Ti8CuSb2 (C2/m); DFT (r2SCAN); plasma frequency 1.64 eV; rms Fermi velocity 1.56 ×10⁵ m/s; resistivity times mean free path 30.7 ×10⁻¹⁶ Ω m²; lowest plasma frequency 1.35 eV; highest plasma frequency 1.78 eV; resistivity times mean free path along best axis 26.1 ×10⁻¹⁶ Ω m²